DFT results

Formula & Space group & Case & Functional & Remark & Result \\
\hline
C6H10CdCl4N2 & P21/c & - & r2SCAN+rVV10 & - & one-dimensional r.m.s. amplitude of vibration of nitrogen atoms at 298 K 0.170 angstrom; one-dimensional r.m.s. amplitude of vibration of hydrogen atoms at 298 K 0.229 angstrom; one-dimensional r.m.s. amplitude of vibration of cadmium atoms at 298 K 0.137 angstrom; one-dimensional r.m.s. amplitude of vibration of carbon atoms at 298 K 0.161 angstrom; one-dimensional r.m.s. amplitude of vibration of chlorine atoms at 298 K 0.166 angstrom \\
Ba3AlAs3 & Cmce & at 300 K & r2SCAN+rVV10 & - & lattice contribution to the thermal conductivity parallel to a 1.1 W/mK; b-direction phonon thermal conductivity kph 1.1 W/mK; κL,c 1.2 W/mK \\
LiNbO3-type TiMgO3 & - & - & r2SCAN meta-GGA & signs depend on the cell's orientation & electro-optic tensor element r33 20.3 pm/V; electro-optic tensor element r51 8.40 pm/V; electro-optic tensor element r13 5.52 pm/V; electro-optic tensor element r22 -0.43 pm/V \\
MoZnN2 & P63mc & - & r2SCAN meta-GGA & - & 298 K rms displacement ⟨u_c²⟩^(1/2) of zinc atoms 0.050 angstrom; r.m.s. amplitude of thermal vibration of Zn transverse to the c-axis at T = 298 K 0.092 angstrom; 298 K rms displacement ⟨u_c²⟩^(1/2) of molybdenum atoms 0.042 angstrom; r.m.s. amplitude of thermal vibration of Mo transverse to the c-axis at T = 298 K 0.043 angstrom; 298 K rms displacement ⟨u_c²⟩^(1/2) of nitrogen atoms 0.056 angstrom; r.m.s. amplitude of thermal vibration of N transverse to the c-axis at T = 298 K 0.061 angstrom \\